DFT results

Formula  Symmetry  Case  Method  Remark  Result
Ni6B5  C2  -  r2SCAN meta-GGA  -  E_form -0.3 eV atom⁻¹
Mg2Hf8Re3Rh7  R3m  -  DFT (PBE)  -  E_form -0.7 eV atom⁻¹
CaSi2B2O8  Pnma  -  DD-r2SCANH  -  theoretical VBM–CBM gap 9.9 eV
MnCl2  Pbcn  -  r2SCAN+U+rVV10  -  volume per atom 22 A^3/atom
cubic perovskite CaFeO3  Pm-3m  transition: Curie  PBE force theorem, mean field  -  mean-field TC from force-theorem exchange parameters 1150 K
EuTaN2  Fd-3m  -  r2SCAN meta-GGA  -  theoretical VBM–CBM gap 0.0 eV
CsMnP  P4/nmm  -  r2SCAN+rVV10  -  transport spin polarization for the optimal current direction 0.0 %; largest altermagnetic band splitting 0.00 eV; avg. altermagnetic splitting ΔE_avg 0.000 eV
Si5Te8I2Br2  P1  -  r2SCAN+D4  -  lattice energy 210.9 kJ/mol
Ir2ZnSn2  P-3m1  -  r2SCAN meta-GGA  -  volume per atom 18 A^3/atom
TbHO  Pnma  -  r2SCAN meta-GGA  4f moments left out  magnetic moment 0.0 μB/atom
NaCuNiF6  Pc  -  r2SCAN+U  -  maximum atomic magnetic moment μ_max 1.62 Bohr magnetons; saturation magnetization 0.00 T; magnetic energy difference ΔE = E_other − EFM (lowest-energy other order) -176 meV per magnetic atom
Ac2Pt3Si5  Ibam  -  r2SCAN meta-GGA  -  E_form -1.0 eV atom⁻¹